Task: estimate the HSE06 on r2SCAN+rVV10 geometries result for the 180° domain wall on (010) in polar orthorhombic (Pca21) ZrO2 (with the tetragonal pattern kept and the polar layers in register) (remark: not checked against measurements).
Answer: calculated electronic band gap (of a single domain, on the supercell's k-mesh) 5.53 eV, calculated electronic band gap (with the walls, on the supercell's k-mesh) 5.49 eV, VBM position relative to the single-domain VBM 0.08 eV and conduction band edge energy referenced to the single-domain conduction band edge 0.04 eV

Task: estimate the HSE06-D3(BJ)//r2SCAN+rVV10 result for the etch step (*C)3SiH + HF(g) + H2O(g) → (*C)3SiF + H2(g) + H2O(g) (HF replacing H, with H2O as the proton's relay) on H-terminated 4H-SiC(0001) (one H per surface Si atom) (0.98 nm² cell) (remark: not checked against measurements; on the hexagonally stacked one of this polytype's two terraces).
Answer: pre-reaction coadsorption energy of the two molecules (negative values indicate binding) -0.64 eV, ΔE (separated reactants → separated products) -1.18 eV, ΔE (separated reactants → adsorbed products) -1.45 eV and total desorption energy of the two gaseous products 0.27 eV

Task: estimate the LAK on r2SCAN geometries result for an O atom (bonded to 1 In, 2 Ga and 1 Zn; 3.03 Å from the defect) at an O vacancy (charge +2; the missing O was bonded to 1 In, 1 Ga and 2 Zn; nearest metals In at 2.3 Å, Zn at 2.4 Å, Zn at 2.5 Å, Ga at 3.1 Å and Zn at 3.2 Å) in amorphous In-Ga-Zn oxide (In:Ga:Zn = 4:1:1) (remark: such values missed their lab check; a learned potential made the glass; includes a lasting rearrangement of the glass).
Answer: ¹⁷O quadrupole coupling C_Q (eQV_zz/h) 4.06 MHz

Task: estimate the r2SCAN with semicore states result for an O atom (bonded to 3 In at 2.01 to 2.22 Å) in amorphous In-Ga-Zn-O (In:Ga:Zn = 10:1:1) (defect-free, quenched sample 4) (remark: such values missed their lab check; a learned potential made the glass).
Answer: ¹⁷O quadrupole coupling C_Q (eQV_zz/h) 3.80 MHz

Task: estimate the RPBE//r2SCAN+rVV10 result for the reaction BH3(g) → BH2* + H* (dissociative adsorption) at the two atoms of one dimer (bare Si and bare Si) on otherwise bromine-terminated Si(001) 2x1 surface (2.36 nm² cell) (remark: not checked against measurements).
Answer: reaction energy relative to the separated reactants -1.66 eV

Task: estimate the RPBE result for Zn on Ni's site in MnP-type NiSi (Pnma) (remark: not checked against measurements).
Answer: relaxation volume ΔV_rel 6.1 Å3, strain derivative of the formation energy under tensile biaxial strain in the (001) plane -104 meV/% and strain derivative of the defect formation energy under uniaxial tension along [100] -4 meV/%

Q: What does r2SCAN+rVV10 give for the band of the antisymmetric C-H stretch of CH3 bonded to Si (6 modes per cell) at the reacting site after the step O-H* + SiMe3Cl → O-SiMe3* + HCl on SiO2 (amorphous, surface OH: 4.1 nm⁻²) (1.5 nm² cell) (remark: such values missed their lab check in r2SCAN+rVV10; one small patch, and a learned potential made the glass; the product may have lower forms)?
A: The intensity-weighted mean harmonic frequency is 3096 cm-1, the Morse estimate of the anharmonic vibrational wave number is 2969 cm-1 and the harmonic wavenumber with deuterium substituted for hydrogen is 2289 cm-1.

Q: What does r2SCAN meta-GGA give for interstitial H in h-BN (P63/mmc) (at the measured lattice, charge -1, C3v symmetry, atom: the defect's H, with 1 B as neighbours)?
A: The largest eigenvalue of the on-site force-constant matrix (all other atoms held fixed) is 22.9 eV/Å², the on-site force constant along the intermediate principal axis (all other atoms fixed) is 4.07 eV/Å², the self-force constant along the softest principal axis with the rest of the lattice frozen is 4.05 eV/Å² and the harmonic ZPE(H) − ZPE(D) is 80 meV.

Q: What does HSE06 + transition-state theory with a kT/h prefactor give for ordinary oxygen site in the vicinity of the interface of amorphous SiO2 on amorphous InGaZnO4 (2.2 Å into the amorphous InGaZnO4 from interface 2, total charge +1, reaction: O-H → H on another O, sought towards the channel's middle) (remark: one path at one site in one model; not checked against measurements)?
A: The log10 of the ZPE-corrected forward rate constant in s⁻¹ at 125 °C is 6.0 and the log10 of the ZPE-corrected forward rate constant in s⁻¹ at 400 °C is 9.0.

Task: estimate the r2SCAN on HSE06 geometries result for Li on Zn's site next to interstitial H in InGaZnO4 (P2/m) (Ga and Zn ordered in rows, charge +1, spin 1/2, about C1 symmetry, nucleus: Li with 1 H at 1.82 Å and 5 O at 1.85 to 2.21 Å, part of the defect, 2.01 Å from the atom with the most spin).
Answer: ⁷Li isotropic hyperfine coupling constant -2.68 MHz, anisotropic ⁷Li hyperfine constant b (A∥ = a + 2b) 1.73 MHz, e²qQ/h for ⁷Li -0.19 MHz and net spin within the atom's Voronoi cell -0.005 electrons

Task: estimate the DFT-LDA result for rock-salt MgO (stress-free, space group Fm-3m, pseudocubic axes a ≤ b ≤ c, single domain at 0 K and fixed strain) (remark: not checked against measurements; r2SCAN+rVV10 misses the rise in permittivity seen in real (Be,Mg)O films).
Answer: effective dielectric constant along the c axis over a ±1 MV/cm field range 9.40, induced polarization along c at 1 MV/cm 0.74 μC/cm2 and energy storage density at 1 MV/cm along c 0.37 J/cm³

Task: estimate the r2SCAN+rVV10 result for a free-standing (101) film of 8 cation layers cut from polar orthorhombic (Pca21) HfO2 (polar axis c, with 1 H2O taken up on each face and 1 × (H⁺ taken off on the positive face and H⁺ added on the negative face) per 36 Å² cell) (remark: not checked against measurements; sensitive to the arrangement of H; the k-mesh can miss a band edge).
Answer: ionization potential of the positively poled surface 6.32 eV, ionization potential of the negatively polarized surface 6.58 eV, electron affinity E_vac − E_C on the side with positive bound polarization charge 1.68 eV, EA (negative polar face) 1.94 eV and calculated electronic band gap (counting any surface states) 4.65 eV